NbVCo (P4_122)
functional: PBEsol
mass density: 8.36 g cm⁻³
E_compound − E_competing phases: 27 meV/atom
density of states at the Fermi energy: 1.36 per eV per atom

BaSiBi (P1)
functional: r2SCAN
V/N: 36.1 Å³/atom

ZnAl2SnO6 (P2_1)
functional: r²SCAN+rVV10
theoretical bandgap: 2.96 eV

NiMo2O6 (Pbcn)
functional: HSE06
net magnetic moment μ: 0.00 μB/atom